Simulation summary

v2-sregTM run on Ga2CuIr2CrV2 (space group P-4m2, no. 115), same cell size and shape as Ti2CrIr2CuGa2 finished: calculated E_g = 0.00 eV